First-principles data

- calcium disulfide (CaS$_2$) [No. 15]: r2SCAN average high-frequency dielectric constant 5.787, isotropically averaged refractive index n(λ → ∞) 2.406